Computed values

[r2SCAN] RuPrGe (space group #129): E_form = -0.85 eV atom⁻¹
[PBEsol] Cs2BaCdAs2 (space group P-4m2) (remark: doubtful: the gap is so narrow that the bands may be crossed or inverted): computed band gap = 0.07 eV